DFT results

cubic Ir2MgGa (Fm-3m) was studied in PBEsol, where its mean atomic volume equals 14.0 Å³/atom.
Within HSE06, trigonal SrMg2PAs (P3m1) is found to have a mean atomic volume of 24.0 Å³/atom.